Computed values

compound  space group  case  measured  theory  calculated VBM–CBM gap [eV]
scheelite-type LuVO4  I41/a  -  LuVO4 (I41/amd): band gap 3.8 eV (single crystal)  hybrid DFT (HSE06)  4.18
Cs2NaZnF6  Fm-3m  -  -  DFT (PBEsol)  0.00
K2MnCl4Br2  I4/mmm  +2.4% biaxial strain in the (001) plane, other dimensions held  -  hybrid DFT (HSE06)  1.40
NiCu8  I4/mmm  -  -  DFT (PBEsol)  0.00
ordered MgSe0.5S0.5  Pmc21  -  -  hybrid DFT (HSE06)  4.04
Cs2SrCaI6  Fm-3m  -  -  hybrid DFT (HSE06)  4.65
In3GaSeS3  Pm  -  -  hybrid DFT (HSE06)  2.53
ordered Mo0.5W0.5Au5  C2/m  -  -  hybrid DFT (HSE06)  0.00